Simulation summary

Within HSE12s+SOC, Al3Cu2NiZr3 (P-62m, No. 189) is found to have a computed band gap of 0.00 eV.
Within HSE12, Zr3SeTe5 (P3m1, No. 156) (-0.8% biaxial strain parallel to (0001)) is found to have a computed band gap of 0.00 eV.
Within TASK, Al2GaAs3 (C222, No. 21) (in the GaAl2P3 lattice) is found to have a computed band gap of 2.20 eV.
Ir7Nb (Fm-3m, No. 225) was studied in PBEsol, where its computed band gap equals 0.00 eV.
Ga3Mg6Si2Ge (C2, No. 5) (-2.4% (001) biaxial strain, out-of-plane dimension fixed) was studied in r2SCAN+SOC, where its computed band gap equals 0.00 eV.
SnPbMg2Se4 (P2/m, No. 10) was studied in M08-HX, where its computed band gap equals 2.95 eV.
Tl2Zn (I4/mcm, No. 140) was studied in HSE06, where its computed band gap equals 0.00 eV.
ordered Sr2TeBr0.5Cl1.5 (Cm, No. 8) was studied in r2SCAN+rVV10, where its computed band gap equals 3.34 eV.
Pd7NiFe (Fmm2, No. 42) was studied in r2SCAN+rVV10, where its computed band gap equals 0.00 eV.
Bi5SbO8S (P1) was studied in DD-r2SCANH, where its computed band gap equals 2.90 eV.
Within DD-r2SCANH, AlGeO3 (P-31m, No. 162) (P = 5 GPa) is found to have a computed band gap of 6.89 eV.
ScKGeBr3Cl3 (P1, No. 1) was studied in LC-ωPBE, where its computed band gap equals 9.14 eV.
MgZnAl (I4mm) was studied in HSE06, where its computed band gap equals 0.00 eV.
Within WC, zinc-blende SiGe (F-43m) (+0.5% biaxial strain in the (111) plane) is found to have a computed band gap of 0.44 eV. Experimentally, Si0.5Ge0.5 (alloy, amorphous) has an optical gap of 1.43 eV (film, hydrogenated a-Si,Ge:H, about 50 at.% Ge, magnetron sputtered, Tauc plot).
Within PBEsol, SrRhSi6 (P4/mmm) is found to have a computed band gap of 0.00 eV.
Within HISS, ordered InP0.4Sb0.6 (I-4m2, No. 119) is found to have a computed band gap of 0.61 eV.
Within HISS, V2Pd8NiRu (C2/m) is found to have a computed band gap of 0.00 eV.
AlScO3 (Pmc21, No. 26) was studied in HISS+SOC, where its computed band gap equals 6.30 eV.
ordered Mg0.5Zn0.5O (R-3m, No. 166) was studied in revM06, where its computed band gap equals 6.36 eV. When Mg0.5Zn0.5O (alloy) is measured, the band gap is 4.5 eV (film).
Within HSE12, ZnPbHgSnS4 (Pmm2) is found to have a computed band gap of 0.41 eV.
Within DD-r2SCANH, AgKCsSb (P21/m, No. 11) (-1.2% biaxial strain parallel to (001)) is found to have a computed band gap of 2.00 eV.
ZnBaO2 (Cmcm, No. 63) was studied in LDA, where its computed band gap equals 2.19 eV.
stannite SnZnAg2S4 (+1.5% biaxial strain parallel to (001)) was studied in HSE06, where its computed band gap equals 1.35 eV.
Within HISS, CrGe (P213, No. 198) (+1.5% biaxial strain parallel to (001)) is found to have a computed band gap of 0.00 eV.
Ru3Nb2Hf (P4/mmm, No. 123) was studied in HSE06, where its computed band gap equals 0.00 eV.
Al2GaPAs2 (I-4m2, No. 119) (+3.6% biaxial strain parallel to (001)) was studied in DD-RSH-CAM, where its computed band gap equals 1.67 eV.
Within r2SCAN, ordered Si0.5Sn0.5 (P-6m2, No. 187) (P = 3 GPa) is found to have a computed band gap of 0.42 eV.
Within HSE06+D3(BJ), YCl (C2/m, No. 12) is found to have a computed band gap of 0.00 eV.
Within HSE06, GaCu2BS4 (I-4, No. 82) (+4.5% strain along [100], no Poisson relaxation) is found to have a computed band gap of 2.86 eV.
HgCa2Ge (Fm-3m, No. 225) was studied in HSE06 (remark: doubtful: the gap is so narrow that the bands may be crossed or inverted), where its computed band gap equals 0.05 eV.
Within optPBE-vdW, LiTiRuAs (F-43m) is found to have a computed band gap of 0.78 eV.
GaIn2La3 (P-3m1, No. 164) (+0.75% strain applied along the [11-20] axis) was studied in LDA, where its computed band gap equals 0.00 eV.